Computed values

| Formula | Space group | Case | Method | Remark | Volume [Å³ per atom] |
|---|---|---|---|---|---|
| Ba2Bi2S5 | C2/m, No. 12 | - | DFT (PBEsol) | - | 29 |
| CoFe2Hf3Pt6 | C2/m, No. 12 | - | DFT (PBEsol) | doubtful: it relaxed to a cell whose proportions differ from the given one's by over 8% | 15 |
| Cu2LiS2Se2V | P2, No. 3 | - | PET-OMat-S (machine-learned potential) | - | 23 |
| Si3Sn | Cm, No. 8 | ε_biax = +1.5% in the (001) plane | r²SCAN-L | - | 24 |
| C2HfSi | P6_3mc, No. 186 | at 10 GPa | DFT (PBEsol) | - | 12 |
| ZnHg5Se4Te2 | P3m1 | - | DFT-LDA | - | 29 |
| Ga3N2As | Imm2 | - | PET-OMat-S (machine-learned potential) | - | 15 |
| AlTa2V3 | R-3m, No. 166 | - | r2SCAN meta-GGA | - | 15 |
| AgCu2Ga | P4/mmm, No. 123 | - | r2SCAN meta-GGA | - | 14 |
| Cl3I3In2KY | P1, No. 1 | - | r²SCANh | - | 38 |
| GaNi6Si | P4/mmm, No. 123 | - | TM | - | 11 |
| Mo3N2W | Pmm2, No. 25 | uniaxial strain ε = +2% along [001] | r2SCAN meta-GGA | - | 12 |
| Bi2LaSb | C2/m, No. 12 | - | DFT (PBEsol) | - | 29 |
| Ta3W2Mo | Cmmm | - | HSE06 hybrid DFT | - | 17 |
| TiTaWAl | Imm2 | - | r2SCAN meta-GGA | - | 16 |
| Rb2TeO4 | I-42m | - | SevenNet-0+D3(BJ) (machine-learned potential) | - | 29 |